Calculated properties

DFT (PBEsol) predicts that MgBeGe2P4 (space group I-4) has a softest optical mode frequency at q = 0 (negative if unstable) of 107.5 cm-1.